Bi2Ge3S6 (R3m) by r2SCAN+rVV10 -> computed band gap 0.00 eV
palladium copper antimonide Pd₄Cu₃Sb (P4/mmm), (111) slab by r2SCAN+rVV10 -> work function 4.71 eV
gadolinium tungsten oxide Gd₂W₄O₁₅ (P2₁/c) by BEEF-vdW (remark: the magnetic order is undecided) -> largest atomic moment 6.85 μB, magnetisation 0.00 T, lead of parallel spins over the best other order 0.0 meV per magnetic atom
intermetallic Mn₂Co₃Al (Cmmm) by r2SCAN meta-GGA -> shear modulus 124 GPa, Young's modulus 308 GPa
cadmium zinc selenide CdZn₂Se₃ (Cc), P at the Se position (P_Se) by r2SCAN+rVV10, against HSE06's band edges -> defect's acceptor level, above the valence-band top 0.56 eV, defect's deepest level, from the nearer band edge 0.56 eV, peak of the defect's emission 1.28 eV, defect's classical barrier to capture 1.72 eV
MgNiSi2O6 (C2/c) by r2SCAN+U -> density 3.89 g/cm³, energy above competing phases 14 meV/atom
HfCd7Sb16 (I222) by r2SCAN+rVV10 -> density 6.55 g/cm³, energy above competing phases 119 meV/atom, cohesive energy 2.51 eV/atom, states at Fermi level 0.15 per eV per atom
Fe2MnAl (I4/mmm), (110) surface by r2SCAN meta-GGA -> work function 4.26 eV
K2ZnTe2 (Ibam), (010) surface by r2SCAN+rVV10 -> surface energy 0.22 J/m²
intermetallic NbNi₁₂Ga₃ (P4/mmm), (001) slab by r2SCAN meta-GGA -> surface energy 2.19 J/m²
vanadium telluride V₅Te₄ (C2/m) by r2SCAN meta-GGA -> volume 22.4 Å³ per atom
sodium iridium selenide NaIrSe₂ (P-3m1) by r2SCAN+rVV10 -> magnetic moment 0.00 μB per atom